The reaction HfCp(OMe)3 → C8H13HfO3* + H* (by C-H scission; HfCp(OMe)3 = (cyclopentadienyl)trimethoxohafnium) at a full inhibitor layer of acetic acid (bound by AcOH → C2H3O2* + ½ H2; 7.6 per nm²), less one molecule per cell, on Ru(0001) (clean surface) (cell footprint 1.57 nm²) was studied in r²SCAN+rVV10, where its reacting C-H distance at the transition state equals 1.66 Å, its reacting H-Ru distance at the transition state equals 1.61 Å and its reacting C-Ru distance at the transition state equals 2.29 Å.
Within BEEF-vdW on rescaled rev-vdW-DF2 geometries, a substitutional Ga impurity at a lattice site 3.8 Å beneath the (100) surface of Ir (remark: the same calculation in rev-vdW-DF2 missed its lab check on pure metals; the real surface reconstructs, unlike this one) is found to have a substitution energy (Ga taken from gaseous GaH3 minus 3/2 H2, Ir returned to solid Ir) of -1.61 eV.
The reaction O-[C5H13O2Si]* + HfCp(NMe2)3 → O-Hf(C5H5)(NMe2)2* + [C5H13O2Si]NMe2 (HfCp(NMe2)3 = (cyclopentadienyl)tris(dimethylamido)hafnium) at a full inhibitor layer of trimethoxy(propyl)silane (bound by Si(nPr)(OMe)3 + H* → SiC5H13O2* + CH4O; 2.8 per nm²) on amorphous SiO₂ surface with an OH density of 4.1 nm⁻² (surface cell area 1.45 nm², p = 10 Pa) was studied in transition-state theory on HSE06-D3(BJ)//r²SCAN+rVV10 (remark: not checked against measurements; from a constrained structure, not a true saddle; one patch of a glass that a learned potential made; the slab has a lower form; with estimated vibrations), where its log10 of the rate constant of the reaction from the adsorbed state in s⁻¹ (250 °C) equals -34.8.
The reaction Hf(MeCp)2Me2 → Hf(MeCp)2Me* + Me* (Hf(MeCp)2Me2 = dimethylbis(methylcyclopentadienyl)hafnium) on amorphous HfO₂ surface with an OH density of 6.7 nm⁻² (surface cell area 1.19 nm², p = 10 Pa) was studied in transition-state theory on ωB97M-V//r²SCAN+rVV10 (remark: r2SCAN+rVV10 missed its lab check on sticking probabilities; a lower path may exist; crowded by its periodic images; one patch of a glass that a learned potential made; other bonds change too; with estimated vibrations), where its log10 of the rate constant of the reaction from the adsorbed state in s⁻¹ (250 °C) equals -3.3.
Within ωB97M-V/SMD//B3LYP-D4, the aqueous cleavage of the Y-O bond of Y(OH)2(H2O)-OSi(OH)3 (a cluster model of a silicate of Y) by HF (3 further explicit waters, etchant at 1 mol/L, a path on which the metal first binds the new group) (remark: this method missed its lab check; includes the metal's uptake of water; the metal may hold too few waters; forms with a further bridge, which can be much lower, were left out) is found to have an electronic energy of the product complex relative to the separated reactants of -145.0 kJ/mol.
Within HSE06 on r²SCAN geometries, the extrinsic stacking fault on (111) in InAs in F-43m (remark: the cell has little or no gap) is found to have a step in an electron's potential energy across the fault (going towards the cation face) of 0.027 eV.
Within r2SCAN meta-GGA, an O atom (bonded to 1 In, 1 Ga and 2 Zn; 3.61 Å from the defect) at interstitial H (charge +1; as a hydroxyl; nearest metals Ga at 2.4 Å, In at 2.6 Å, Ga at 2.8 Å, Ga at 2.9 Å and Zn at 3.0 Å) in amorphous InGaZnO4 (remark: not checked against measurements; a learned potential made the glass; includes a lasting rearrangement of the glass; without the cell's charged background, about 0.2 eV higher per unit of positive charge; with the core hole its sign may differ) is found to have an initial-state O 1s binding-energy shift (relative to its element's mean in the defect-free film) of -0.12 eV and an initial-state O 1s binding-energy shift (relative to the same atom without the defect) of 0.04 eV.
Within rev-vdW-DF2, SiCl₂I₂* dissociation into SiClI₂* and Cl* on the Si-terminated C49-TiSi₂(021) surface (a < c < b) (remark: this method missed its lab check; a lower path, on which other bonds change too, may exist) is found to have an activation barrier from the adsorbed reactant of 0.49 eV and an energy of the transition state relative to the gas-phase reactant of -0.13 eV.
Within ωB97M-V/SMD//B3LYP-D4 with no outer waters, [Sr(NO₃)(H₂O)₈]⁺ dissolved in water (capped square antiprismatic, singlet, ligand bound by 1 O; ligand, in any protonation state: nitrate) is found to have a Wiberg bond order from Sr to the ligand's O of 0.05, a lowest Wiberg bond order from Sr to water of 0.04 and a highest Wiberg bond order from Sr to water of 0.05.
Within r²SCAN ΔSCF on HSE06 geometries, an O atom (bonded to 3 Al at 1.77 to 1.94 Å; 4.7 Å from the defect's centre; 3.6 Å into the amorphous Al2O3 from the interface) at an O vacancy with added 2 H (charge +4; 0.1 Å into the amorphous InGaZn4O7 from the interface) in a stack of bilayer of a-Al₂O₃ on top of a-InGaZn₄O₇ (remark: atoms' shifts narrowly missed their lab check; one small model of the interface; includes a wider rearrangement of the stack; the passivant doesn't stay bonded at the defect) is found to have a core-level O 1s binding-energy shift (relative to the same atom without the defect) of 1.76 eV.
the reaction cyclo[C(CH2CH3)(SiCl3)CHCHCHCH]* → cyclo[C(CH2CH3)(SiCl2)CHCHCHCH]* + Cl* on Si-terminated IrSi(011) (axes b < a < c) was studied in harmonic transition-state theory on optB88-vdW//rev-vdW-DF2 (remark: the same calculation in rev-vdW-DF2 missed its lab check on barriers), where its log10 of the forward rate constant in s⁻¹ (200 °C) equals -10.0, its log10 of the forward rate constant in s⁻¹ (300 °C) equals -6.0, its log10 of the forward rate constant in s⁻¹ (400 °C) equals -3.1, its log10 of the backward rate constant in s⁻¹ (300 °C, per site at unit coverages) equals -20.0 and its log10 of the reaction probability per collision from the gas (300 °C) equals -10.3.
the reaction CHC* + O* → C2* + OH* on Cu(111) was studied in r²SCAN+rVV10//rev-vdW-DF2 (remark: not checked against measurements), where its reaction energy (each species adsorbed separately) equals -0.08 eV.